barium cobalt oxide Ba5Co5O14 (space group P-3m1, trigonal), (10-10)-oriented surface by RPBE -> adsorption energy of O by RPBE 1.80 eV
copper silicide Cu8Si (space group I4/mmm, tetragonal), (301)-oriented surface by RPBE -> adsorption energy of O by RPBE 0.18 eV, adsorption energy of CO by RPBE -0.53 eV, adsorption energy of O less that of CO by RPBE 0.71 eV
epsilon-Ag3Sn(001) slab (space group Pmmn, orthorhombic) by RPBE -> adsorption energy of O by RPBE 1.58 eV, adsorption energy of OH by RPBE 0.38 eV, adsorption energy of O less that of OH by RPBE 1.20 eV
LaNi8P2 (space group C2/m), (310) surface by RPBE -> adsorption energy of O by RPBE -0.65 eV, adsorption energy of C by RPBE 1.88 eV, adsorption energy of C less that of O by RPBE 2.527 eV
intermetallic Pt4Au5(301) slab (space group I4/mmm, tetragonal) by RPBE -> adsorption energy of O by RPBE 1.744 eV, adsorption energy of OOH by RPBE 4.01 eV, adsorption energy of O less that of OOH by RPBE -2.27 eV
neodymium rhodium germanide NdRhGe2 (space group Cmcm, orthorhombic), (131)-oriented surface by RPBE -> adsorption energy of O by RPBE -0.79 eV, adsorption energy of N by RPBE -0.16 eV, adsorption energy of N less that of O by RPBE 0.636 eV
intermetallic La2In3Sn3(112) slab (space group Pmmm, orthorhombic) by RPBE -> adsorption energy of O by RPBE -0.55 eV, adsorption energy of CO by RPBE -0.48 eV, adsorption energy of O less that of CO by RPBE -0.07 eV
iron aluminum germanide Fe6AlGe (space group R-3m, rhombohedral), (11-20)-oriented surface, slab: large by RPBE -> adsorption energy of O by RPBE -0.569 eV